Calculated properties

We ran a collision-limit estimate on r2SCAN-D4//PBE0-D3(BJ) on the gas-phase reaction SnH3Ph → SnH3 + Ph (remark: not checked against measurements) and found that its upper bound on log10(k∞/s⁻¹) at 200 °C is -14.7, its upper bound on log10(k∞/s⁻¹) at 300 °C is -9.1 and its upper bound on log10(k∞/s⁻¹) at 400 °C is -5.2. We ran a collision-limit estimate on ωB97M-V//PBE0-D3(BJ) on the gas-phase reaction GaCl2(OH) → GaCl(OH) + Cl (remark: not checked against measurements) and found that its upper bound on log10(k∞/s⁻¹) at 200 °C is -28.1, its upper bound on log10(k∞/s⁻¹) at 300 °C is -20.3 and its upper bound on log10(k∞/s⁻¹) at 400 °C is -14.8. We ran a collision-limit estimate on ωB97M-V//PBE0-D3(BJ) on the gas-phase reaction [ZnCl(OiPr)]2 → 2 ZnCl(OiPr) (remark: not checked against measurements) and found that its upper bound on log10(k∞/s⁻¹) at 200 °C is -2.2, its upper bound on log10(k∞/s⁻¹) at 300 °C is 1.6 and its upper bound on log10(k∞/s⁻¹) at 400 °C is 4.2. We ran a collision-limit estimate on ωB97M(2)//PBE0-D3(BJ) on the gas-phase reaction Fe(iPrCp)2 → Fe(iPrCp) + iPrCp (remark: not checked against measurements; far from the other functionals; a ground state's spin is unsure) and found that its upper bound on log10(k∞/s⁻¹) at 200 °C is -45.9, its upper bound on log10(k∞/s⁻¹) at 300 °C is -33.7 and its upper bound on log10(k∞/s⁻¹) at 400 °C is -25.2.